When the (100) surface of As2Se5 (Fdd2) is calculated with r2SCAN, the E_surf is 0.24 J m-2.
When the (001) surface plane of Ag2 Mg1 Se4 Sn1 (I-42m, No. 121) is calculated with r2SCAN+rVV10, the E_surf is 0.34 J m-2.
When the (112) surface plane of C2 Ca1 N2 S2 (C2/c, No. 15) is calculated with r2SCAN, the E_surf is 0.22 J m-2.
When the (02-21) surface plane of Li5 Se8 Zr3 (R-3m, No. 166) is calculated with r2SCAN+rVV10, the E_surf is 0.71 J m-2.
When the (01-12) surface of Fe4AlSi3 (R3) is calculated with r2SCAN, the E_surf is 2.10 J m-2.
When the (211) surface of Cs3SbS3 (P213) is calculated with r2SCAN+rVV10, the E_surf is 0.30 J m-2.
When the (110) surface plane of Mg1 Mn1 Te2 (I-42d, No. 122) is calculated with r2SCAN, the E_surf is 0.39 J m-2.
We ran r2SCAN on the (331) surface of Co2AlGe (Fm-3m) and found that its E_surf is 1.82 J m-2.
When the (312) surface plane of Mo6 Si1 Zn1 (Pm-3, No. 200) is calculated with r2SCAN, the E_surf is 3.05 J m-2.
When the (130) surface of MgRhGe2 (Cmcm) is calculated with r2SCAN, the E_surf is 1.02 J m-2.
When the (001) surface of MoSi2-type FeAl2 (I4/mmm) is calculated with r2SCAN, the E_surf is 1.60 J m-2.
We ran r2SCAN on the (10-1) surface plane of Al6 B4 Cu2 O17 (Cm, No. 8) (remark: may be polar) and found that its E_surf is 0.95 J m-2.
When the (110) surface plane of La1 Na3 O3 (Pm-3m, No. 221) is calculated with r2SCAN, the E_surf is 0.74 J m-2.
When the (11-2) surface plane of As4 S5 (P2₁/m, No. 11) is calculated with r2SCAN+rVV10, the E_surf is 0.18 J m-2.
We ran r2SCAN+rVV10 on the (10-13) surface plane of Ge1 In1 Te3 (P-31m, No. 162) and found that its E_surf is 0.24 J m-2.
We ran r2SCAN on the (11-23) surface of Gd3InO6 (R-3) and found that its E_surf is 1.24 J m-2.
We ran r2SCAN on the (10-11) surface plane of Al1 Mg2 Sm3 (P-3m1, No. 164) (remark: perhaps lowered by a distortion) and found that its E_surf is 1.10 J m-2.
We ran r2SCAN+rVV10 on the (011) surface plane of Ba1 Cu1 Te3 Y1 (Cmcm, No. 63) and found that its E_surf is 0.51 J m-2.
When the (101) surface of CNS2F5 (P-1) is calculated with r2SCAN+rVV10, the E_surf is 0.10 J m-2.
We ran r2SCAN+rVV10 on the (11-20) surface plane of N1 Sr3 Tl1 (P6₃/mmc, No. 194) and found that its E_surf is 0.65 J m-2.
We ran r2SCAN on the (10-11) surface plane of Co3 Fe1 Zr2 (R-3m, No. 166) and found that its E_surf is 2.40 J m-2.
When the (10-10) surface plane of O9 Sr3 Ta2 Zn1 (P-3m1, No. 164) is calculated with r2SCAN (remark: may be polar), the E_surf is 1.77 J m-2.
We ran r2SCAN on the (201) surface plane of Ag1 Cs5 O2 Te1 (P4/mmm, No. 123) (remark: may be polar) and found that its E_surf is 0.23 J m-2.
We ran r2SCAN on the (105) surface plane of Ge1 Mn2 Si1 Y1 (I4mm, No. 107) and found that its E_surf is 1.38 J m-2.